When (11-20) cleavage of Bi (space group R-3m, rhombohedral) (A7 structure, cleaved between atomic layers separated by 2.27 Å) is calculated with RPBE on rescaled r2SCAN geometries (remark: not checked against measurements; may depend on the slab's thickness), the relaxed work of separation W_sep in the 1×1 surface cell (both surfaces combined) is 0.692 J/m^2.
When gaseous SnF(hmds)⁻ (doublet, anion of: (bis(trimethylsilyl)amido)fluorotin) is calculated with ωB97X-D3(BJ), the zero-point vibrational energy is 6.272 eV.
We ran r²SCAN on the (111) facet of CdS (space group F-43m, cubic) (20.4 Å thick slab with Cd- and S-terminated faces, cleaved between planes 2.54 Å apart, relaxed in a (1×1) surface cell) (remark: may depend on the slab's thickness) and found that its work function Φ (on the side cut with Cd outermost) is 2.78 eV and its work function Φ (on the side cut with S outermost) is 7.23 eV.
We ran harmonic transition-state theory on r2SCAN+rVV10//rev-vdW-DF2 on the decomposition of CH3CH2CH2C* into CH3CH2CHC* and H* over Si/Ti-terminated TiSi2(131) in the C54 phase (lattice constants ordered a < b < c) (remark: the same calculation in rev-vdW-DF2 missed its lab check on barriers) and found that its log10 kf(200 °C) in s⁻¹ is 6.8, its log10 kf(300 °C) in s⁻¹ is 8.0, its log10 kf(400 °C) in s⁻¹ is 8.9 and its log10 of the backward rate constant in site⁻¹ s⁻¹ at 300 °C and unit coverages is 9.1.
When Si on Al's site next to Ti on Al's site in wurtzite AlN (space group P63mc) (charge 0, spin 1, about C1 symmetry, nucleus: Si with 4 N at 1.72 to 1.79 Å, part of the defect, 3.17 Å from the atom with the most spin) is calculated with r2SCAN on HSE06 geometries (remark: the isotropic part lacks core polarization), the ²⁹Si isotropic hyperfine coupling constant is -23.0 MHz and the silicon-29 dipolar hyperfine coupling constant (A∥ − A_iso)/2 is -0.66 MHz.
When the formation of Ta(CH3O)4(NH)* and CH3OH* from Ta(CH3O)5(NH)* and H* on the nitrogen-terminated (10-11) facet of ε-TaN is calculated with RPBE//rev-vdW-DF2 (remark: a much lower path may exist; further bonds break past the saddle), the activation energy relative to the separately adsorbed reactants is 2.31 eV.
When an O atom (bonded to O, and to N of the surface) of intact adsorbed O2 on bare GaN(10-10) (coverage 1.01 per nm²) is calculated with PBEsol ΔSCF on r2SCAN+rVV10 geometries (remark: its lab check passed, but had no case like this; less sure, as electrons probably drifted into a level that the hole pulls down), the BE(O 1s) relative to E_vac of the surface prior to adsorption (single-line experimental calibration) is 538.17 eV.
When a Ga atom (bonded to 5 O; 2.59 Å from the defect) at interstitial H (charge +1; as a hydroxyl; nearest metals Ga at 2.3 Å, Ga at 2.5 Å, Zn at 2.6 Å, Ga at 2.6 Å and Zn at 3.1 Å) in Ga-Zn-O in the amorphous phase (Ga:Zn at. ratio 5:1) is calculated with r²SCAN (remark: such values missed their lab check; a learned potential made the glass), the ⁷¹Ga quadrupole coupling constant (C_Q) is -10.4 MHz and the quadrupolar asymmetry parameter ηQ is 0.70.
When a defect pair of a C self-interstitial and a Ti dopant on a Si site (C_i–Ti_Si) in 4H-SiC (space group P63mc, hexagonal) (4H polytype, charge -1, Cs symmetry, local vibrational mode: the highest of 3, an asymmetric C-C-Si stretch) is calculated with RPBE at r2SCAN's lattice, the harmonic vibrational wavenumber is 1442 cm^-1.
When the reactant complex of the gas-phase ligand exchange Ta(CH3)3Cl2 + SiH3N(CH3)2 → Ta(N(CH3)2)(CH3)2Cl2 + SiH3CH3 (singlet) is calculated with ωB97X-D3(BJ), the interatomic distance R(Ta-C) for the bond cleaved during the reaction is 2.16 Å, the Mayer bond order of the reaction's scissile Ta–C bond is 1.11, the interatomic distance R(Si-N) for the bond cleaved during the reaction is 1.78 Å, the Mayer bond order of the reaction's scissile Si–N bond is 0.92, the r(Ta–N) for the bond made in the reaction is 2.66 Å and the MBO(Ta–N) for the bond formed during the reaction is 0.22.
We ran RPBE//r2SCAN+rVV10 on a neutral Al atom on Si's site in clean Si(001)-(2×1) modelled with a four-dimer supercell (slab model with a 1.18 nm² lateral cell) (remark: r2SCAN+rVV10 missed its lab check; includes a rearrangement of the surface; may include the trapping of the dopant's carrier) and found that its energy of the atom in the second layer relative to the ninth layer is -0.45 eV.
When the gas-phase ligand exchange InCl3 + Si(CH3)3(N(CH3)2) → In(N(CH3)2)Cl2 + SiCl(CH3)3 is calculated with transition-state theory with Eckart tunneling on PW6B95-D3(BJ)//ωB97X-D3(BJ) (remark: not checked against measurements; the pair may be trapped as a complex), the log10(k∞/cm³ molecule⁻¹ s⁻¹) at 100 °C is -20.8, the log10(k∞/cm³ molecule⁻¹ s⁻¹) at 200 °C is -19.9, the log10(k∞/cm³ molecule⁻¹ s⁻¹) at 300 °C is -19.3 and the log10(k∞/cm³ molecule⁻¹ s⁻¹) at 400 °C is -18.8.
When a defect pair of an Y vacancy defect and O at an interstitial site (Vac_Y–O_i) in YSi (space group Cmcm, orthorhombic) (in a hole beside the vacant site) is calculated with r2SCAN + defect scattering theory (remark: not checked against measurements; probably only metastable against splitting into two defects), the isotropic average of the dilute-limit defect resistivity per at.% is 77.9 μΩ cm per at.%, the specific residual resistivity along the a axis (dilute limit) is 136 μΩ cm per at.%, the specific residual resistivity along the b axis (dilute limit) is 77.9 μΩ cm per at.% and the Δρ0,c per at.% in the dilute limit is 20.0 μΩ cm per at.%.
When the gas-phase ligand exchange SiHCl2CH2CH3 + Zn(C2H5)2 → SiHCl(CH2CH3)2 + Zn(C2H5)Cl is calculated with ωB97X-D3(BJ), the R_Si–Cl (reacting bond in reactant 1) is 2.05 Å, the first-reactant Mayer bond order for the Si–Cl bond that undergoes reaction is 1.16, the q_Hirshfeld(Si) in the first reactant is 0.36 e, the Zn–C bond length (reacting bond, second reactant) is 1.96 Å, the Mayer's bond order for the reacting zinc-carbon bond in the second-listed reactant is 0.97 and the q(Zn) (Hirshfeld, second reactant) is 0.48 e.
When the etch step *OH + *OH → *O + H2O(g) (H2O forming from OH and a neighbouring OH; once the site has reacted with 2 HF) on bare wurtzite ZnO(10-10) (1.34 nm² cell) is calculated with r2SCAN+rVV10 (remark: not checked against measurements; the initial surface may have a lower form), the activation energy Ea is 1.78 eV and the Ea,rev (from adsorbed products) is 1.20 eV.
We ran DD-r2SCAN on a defect pair of an O vacancy defect and a F dopant on an O site (Vac_O–F_O) in monoclinic ZrO2 (in the lowest-energy configuration along its migration path) (remark: a rival form or path lies close; not checked against measurements) and found that its relaxation volume at charge +1, Fermi level at the top of the valence band is -1.8 Å³ and its ΔV_rel (q = +1, EF = EC) is -1.5 Å³.